## adsorbed BH2 on Ir(111) with preadsorbed F at 13.6 atoms/nm², simulation cell of 1.03 nm² in the surface plane
rev-vdW-DF2 results
shortest bond from adsorbate B to surface Ir: 2.12 Å
shortest bond from adsorbate H to surface Ir: 1.66 Å
longest B-H bond length within the adsorbate: 1.52 Å